First-principles data

Calculations on an Ir atom occupying an Al lattice site ($\mathrm{Ir_{Al}}$) in Al$_8$SbAs$_7$ in #216 (ordered alloy, 16e site, 3 As + 1 Sb neighbours at a mean 2.49 Å) with HSE06 yield a shortest Ir–As bond length, q = -1 of 2.41 Å and an Ir off-site displacement, q = -1 of 0.22 Å.